Measurements on CuAlSe2 (I-42d) find a band gap of 2.67 eV (chalcopyrite, 298 K). At the LDA level, chalcopyrite CuAlSe2 shows a theoretical direct band gap of 1.01 eV.